Calculated properties

| formula | space group | case | functional | result |
|---|---|---|---|---|
| In2Ga2AlAs5 | I-4m2 | - | PBEsol | shear modulus (Hill average) 34.32 GPa; Young's modulus (Hill average) 87.28 GPa; elastic constant C11 116.4 GPa; elastic constant C12 26.23 GPa; elastic constant C13 48.23 GPa |
| FePdSb4 (iron palladium antimonide) | P2_1/c | (010)-oriented surface, 9.5 Å film | WC | theoretical band gap 0.00 eV |
| MgCd2Zn5O8 (magnesium cadmium zinc oxide) | Pm | neutral V_O center (site 2 of 8), 32-atom cell | HSE06 | mean outward shift of the defect site's first shell of neighbours -0.104 Å; largest shift of a host atom 0.249 Å |
| Nb2CSe2 | P-3m1 | 2D sheet, 2 layers | rVV10 | density of states within about 0.2 eV of the Fermi level 0.209 states/eV per atom |